Simulation summary

triclinic C7H6S5 (P-1)
functional: r²SCAN+rVV10
C 2p PDOS per atom integrated over occupied states: 3.2
H 1s PDOS per atom integrated over occupied states: 0.6
occupied H 1s band center relative to the valence band maximum: -5.65 eV
S 3p PDOS per atom integrated over occupied states: 4.0
occupied S 3p band center relative to the valence band maximum: -4.44 eV